When P hopping along O-Si⁴⁺-O in amorphous SiO2, model F (around 50: Si-O-Si 126° and 130°) with charge +1 is calculated with r2SCAN (VASP, relaxed, arrangements: 3), the formation energy relative to the atom in crystalline Si and a host with the same charge is -0.05 eV.